First-principles data

With DFT (r2SCAN), we obtain for the (010) facet of IrGe [Pnma] a surface energy of 1.72 J/m².
With hybrid DFT (HSE06), we obtain for AlCa3N3 [P21/c] a calculated direct band gap of 3.85 eV.
With DFT (r2SCAN), we obtain for InLa3Ge [Fmm2] a maximum atomic magnetic moment μ_max of 0.26 μB, a J_s of 0.06 T and a modulus of the electron spin polarization P(E_F) of 30 %.
Calculations on the (001) facet of FeCa2LiN2 [P42/mnm] with DFT (r2SCAN) yield a surface energy of 1.23 J/m².
With hybrid DFT (HSE06), we obtain for SiPN3 [Cc] a calculated direct band gap of 5.84 eV.
Calculations on KLaSiC4N8 [P21212] with r²SCAN+rVV10 yield a ΔE_f of -0.63 eV/atom.
With DFT (PBEsol), we obtain for the (11-21) facet of Tl4Ho5 [P63/mcm] a surface energy of 1.18 J/m².
With r²SCAN+rVV10, we obtain for Bi2AlIn [P-4m2] a mass per unit volume of 6.69 g cm⁻³, a cohesive energy (E_coh) of 2.87 eV/atom and a density of states at the Fermi energy of 0.00 per eV per atom.